First-principles data

r2SCAN predicts that AlNb2Ni3 [P63/mmc] has a density of states at the Fermi energy of 0.94 per eV per atom.
r2SCAN predicts that Al2Ga3La3O14Sn [P321] has an unsigned quadrupole coupling constant (QCC) of Ga of 25.8 MHz, a highest ν_NQR(Ga) of 12.9 MHz, a Vzz at the Al nucleus of -1.80 ×10²¹ V/m², an EFG asymmetry parameter η at the Al site of 0.00, an unsigned quadrupole coupling constant (QCC) of Al of 6.39 MHz and a highest ν_NQR(Al) of 1.92 MHz.
r2SCAN gives Y2IrGa6 [C2/m] a C_abs/V of a small sphere in water (400–700 nm) of 13 μm²/μm³ and a C_abs/V of a small sphere in water (700–1350 nm) of 4.9 μm²/μm³.
r2SCAN predicts that Mn4P3Zr2 [P-62m] has a cell volume per atom of 14 Å³/atom.
r2SCAN predicts that CuTaSe3 [Pnma] has a Vzz at the Cu nucleus of 3.04 ×10²¹ V/m², an EFG asymmetry parameter η at the Cu site of 0.18, an unsigned quadrupole coupling constant (QCC) of Cu of 16.2 MHz, a highest ν_NQR(Cu) of 8.12 MHz, a Vzz at the Ta nucleus of -11.4 ×10²¹ V/m² and an EFG asymmetry parameter η at the Ta site of 0.07.
r2SCAN predicts that Li3NpV2S6 [C2/m] has a 6d-projected electron count per Np site in the occupied bands of 2.4, a 5f-projected electron count per Np site in the occupied bands of 4.0, an occupied Np 5f band center relative to the valence band maximum of -0.86 eV, a 3d-projected electron count per V site in the occupied bands of 3.6, an occupied V 3d band center relative to the valence band maximum of -1.46 eV and a 3p-projected electron count per S site in the occupied bands of 4.8.
r2SCAN+rVV10 predicts that BiCl6CsSn [P312] has an occupied Sn 5s band center relative to the valence band maximum of -4.21 eV, a 5p-projected electron count per Sn site in the occupied bands of 1.3, a 3p-projected electron count per Cl site in the occupied bands of 5.5 and an occupied Cl 3p band center relative to the valence band maximum of -2.36 eV.
r2SCAN gives MnS6Zr3 [Cmc21] a magnetization of 0.20 T and an electron spin polarisation at εF of -34 %.